germanium disulphide (Ibam) (at 300 K) was studied in r²SCAN+rVV10, where its median mean free path Λ of thermal energy carriers equals 23 nm, its median group speed of heat-conducting phonon modes equals 5.4 km s⁻¹ and its median phonon scattering time for heat-carrying modes equals 4.6 ps.

ordered AlSb$_{0.25}$As$_{0.75}$ (P$\bar{4}$3m) (at 600 K) was studied in r²SCAN+rVV10, where its median mean free path Λ of thermal energy carriers equals 170 nm, its median group speed of heat-conducting phonon modes equals 2.8 km s⁻¹ and its median phonon scattering time for heat-carrying modes equals 58 ps.

Within r²SCAN+rVV10, CuAsTe$_{3}$ (Cmc2$_{1}$) (at 300 K) is found to have a median mean free path Λ of thermal energy carriers of 7.7 nm, a median group speed of heat-conducting phonon modes of 1.4 km s⁻¹ and a median phonon scattering time for heat-carrying modes of 5.3 ps.

CdAlIO$_{6}$ (P$\bar{3}$1c) (at 600 K) was studied in r²SCAN, where its median mean free path Λ of thermal energy carriers equals 15 nm, its median group speed of heat-conducting phonon modes equals 3.0 km s⁻¹ and its median phonon scattering time for heat-carrying modes equals 4.7 ps.

BaSrCuO3 (C2/m) (at 300 K) was studied in r²SCAN, where its median mean free path Λ of thermal energy carriers equals 38 nm, its median group speed of heat-conducting phonon modes equals 2.8 km s⁻¹ and its median phonon scattering time for heat-carrying modes equals 13 ps.

Within r²SCAN, NaBa2IO6 (Fm-3m) (at 300 K) is found to have a median mean free path Λ of thermal energy carriers of 23 nm, a median group speed of heat-conducting phonon modes of 2.4 km s⁻¹ and a median phonon scattering time for heat-carrying modes of 10 ps.

ordered Ge$_{0.125}$Si$_{0.875}$ (P$\bar{4}$3m) (at 600 K) was studied in r²SCAN, where its median mean free path Λ of thermal energy carriers equals 140 nm, its median group speed of heat-conducting phonon modes equals 4.0 km s⁻¹ and its median phonon scattering time for heat-carrying modes equals 30 ps.

Within r²SCAN, Hf$_{3}$GeO$_{8}$ (P$\bar{4}$3m) (at 600 K) is found to have a median mean free path Λ of thermal energy carriers of 14 nm, a median group speed of heat-conducting phonon modes of 3.1 km s⁻¹ and a median phonon scattering time for heat-carrying modes of 4.3 ps.

Within r²SCAN, La$_{6}$Sb$_{4}$O$_{12}$Te$_{3}$ (Fd$\bar{3}$m) (at 300 K) is found to have a median mean free path Λ of thermal energy carriers of 100 nm, a median group speed of heat-conducting phonon modes of 2.2 km s⁻¹ and a median phonon scattering time for heat-carrying modes of 29 ps.

1T-platinum disulphide (P$\bar{3}$m1) (at 600 K) was studied in r²SCAN+rVV10, where its median mean free path Λ of thermal energy carriers equals 89 nm, its median group speed of heat-conducting phonon modes equals 3.1 km s⁻¹ and its median phonon scattering time for heat-carrying modes equals 21 ps.

Within r²SCAN+rVV10, Ba2SrB2S6 (C2/m) (at 300 K) is found to have a median mean free path Λ of thermal energy carriers of 19 nm, a median group speed of heat-conducting phonon modes of 2.3 km s⁻¹ and a median phonon scattering time for heat-carrying modes of 7.0 ps.

Within r²SCAN, Sr$_{3}$B$_{2}$S$_{6}$ (C2/c) (at 600 K) is found to have a median mean free path Λ of thermal energy carriers of 8.2 nm, a median group speed of heat-conducting phonon modes of 2.5 km s⁻¹ and a median phonon scattering time for heat-carrying modes of 3.0 ps.

Within r²SCAN, ordered In$_{0.25}$Ga$_{0.75}$N (Cm) (at 600 K) is found to have a median mean free path Λ of thermal energy carriers of 110 nm, a median group speed of heat-conducting phonon modes of 3.4 km s⁻¹ and a median phonon scattering time for heat-carrying modes of 30 ps.

Within r²SCAN, K$_{2}$PdS$_{2}$ (Immm) (at 600 K) is found to have a median mean free path Λ of thermal energy carriers of 6.5 nm, a median group speed of heat-conducting phonon modes of 2.4 km s⁻¹ and a median phonon scattering time for heat-carrying modes of 2.4 ps.

Cu$_{2}$Sc$_{2}$Ge$_{4}$O$_{13}$ (P2$_{1}$/m) (at 300 K) was studied in r²SCAN, where its median mean free path Λ of thermal energy carriers equals 58 nm, its median group speed of heat-conducting phonon modes equals 2.6 km s⁻¹ and its median phonon scattering time for heat-carrying modes equals 14 ps.

CuFeCr$_{4}$Se$_{4}$S$_{4}$ (F$\bar{4}$3m) (at 300 K) was studied in r²SCAN, where its median mean free path Λ of thermal energy carriers equals 93 nm, its median group speed of heat-conducting phonon modes equals 2.7 km s⁻¹ and its median phonon scattering time for heat-carrying modes equals 27 ps.

Within r²SCAN, TbRhO3 (Pnma) (at 600 K) is found to have a median mean free path Λ of thermal energy carriers of 8.0 nm, a median group speed of heat-conducting phonon modes of 2.6 km s⁻¹ and a median phonon scattering time for heat-carrying modes of 2.3 ps.

Y3RuO6 (R-3) (at 600 K) was studied in r²SCAN, where its median mean free path Λ of thermal energy carriers equals 28 nm, its median group speed of heat-conducting phonon modes equals 3.6 km s⁻¹ and its median phonon scattering time for heat-carrying modes equals 6.6 ps.

delta-diyttrium trisulfide (at 600 K) was studied in r²SCAN, where its median mean free path Λ of thermal energy carriers equals 20 nm, its median group speed of heat-conducting phonon modes equals 2.7 km s⁻¹ and its median phonon scattering time for heat-carrying modes equals 6.5 ps.

CuCd$_{2}$GaS$_{4}$ (Cm) (at 300 K) was studied in r²SCAN, where its median mean free path Λ of thermal energy carriers equals 44 nm, its median group speed of heat-conducting phonon modes equals 1.9 km s⁻¹ and its median phonon scattering time for heat-carrying modes equals 24 ps.

Rb$_{2}$AgSb (Cmcm) (at 300 K) was studied in r²SCAN+rVV10, where its median mean free path Λ of thermal energy carriers equals 13 nm, its median group speed of heat-conducting phonon modes equals 1.6 km s⁻¹ and its median phonon scattering time for heat-carrying modes equals 7.7 ps.

Within r²SCAN, PrBO3 (Pnma) (at 600 K) is found to have a median mean free path Λ of thermal energy carriers of 7.1 nm, a median group speed of heat-conducting phonon modes of 3.0 km s⁻¹ and a median phonon scattering time for heat-carrying modes of 2.4 ps.

ZnSiAsP (I2$_{1}$2$_{1}$2$_{1}$) (at 600 K) was studied in r²SCAN, where its median mean free path Λ of thermal energy carriers equals 130 nm, its median group speed of heat-conducting phonon modes equals 3.1 km s⁻¹ and its median phonon scattering time for heat-carrying modes equals 35 ps.

MgRh$_{2}$SnO$_{6}$ (R3) (at 300 K) was studied in r²SCAN, where its median mean free path Λ of thermal energy carriers equals 150 nm, its median group speed of heat-conducting phonon modes equals 3.5 km s⁻¹ and its median phonon scattering time for heat-carrying modes equals 36 ps.